DFT results

Crystal & Case & Method & Δz of P from the topmost clean-surface atoms (positive outward) [angstrom] & Nearest-neighbor P–Al distance [angstrom] & Nearest-neighbor P–Ti distance [angstrom] & P Bader charge [e] \\
\hline
phosphorus atom adsorbed on the Al termination of Al₃Ti(110) & 1.4 P atoms/nm², most stable site & rev-vdW-DF2 & 1.19 & 2.33 & 2.48 & -1.59 \\